Compound & Symmetry & Functional & Result \\
\hline
MnFeNi₄Ga₂ intermetallic & No. 123 & PBEsol & frequency of the lowest Γ-point optical mode (negative values denote imaginary frequencies) 148.6 cm^-1 \\
HfZr₂S₃Te₃ & No. 8 & LDA & N(E) within ~0.2 eV of E_F 0.183 states/eV per atom \\